SnSb2Te4 [R-3m], sheet, 1 layer by rev-vdW-DF2 => hole effective mass m_h* harmonically averaged over directions 0.172 m_0
ScInGa₂O₆ [R3, #146] by DFT (PBEsol) (remark: doubtful) => hole effective mass m_h* harmonically averaged over directions 1.957 m_0